DFT results

compound; system; functional; remark; energy of the transition state less that on the clean surface, both relative to the gas [eV]
step N2H4* → NH2NH* + H* on hfac-precovered Ir(111) (1.9 hfac/nm²); 1.61 nm² cell, hfac: hexafluoroacetylacetonate; rev-vdW-DF2; "this method missed its lab check on clean surfaces' barriers; the barrier may be too high, as the path starts above the reactants' lowest state; the clean surface's cell may differ in width"; -0.16
the reaction HF* → F* + H* on Ru(0001) precovered with 11.8 F per nm²; 1.02 nm² cell; optB88-vdW//rev-vdW-DF2; "the same calculation in rev-vdW-DF2 missed its lab check on clean surfaces' barriers; it binds differently on the clean surface"; 0.94
reaction Ti(N(CH3)2)3(Cp)* → Ti(CH3NCH2)(N(CH3)2)2(Cp)* + H* on Si-terminated C54-TiSi2(111) precovered with 2.8 (Cp) per nm²; supercell area of 1.82 nm²; rev-vdW-DF2; "this method missed its lab check on clean surfaces' barriers; it binds differently on the clean surface"; 0.47
dissociation of adsorbed CH3CH2OH into adsorbed CH3CHOH and H on F-precovered Rh(111) (9.9 F atoms per nm²); supercell area of 1.01 nm²; r2SCAN+rVV10//rev-vdW-DF2; "the same calculation in rev-vdW-DF2 missed its lab check on clean surfaces' barriers; the slab's lower magnetic state isn't used; it binds differently on the clean surface"; -0.73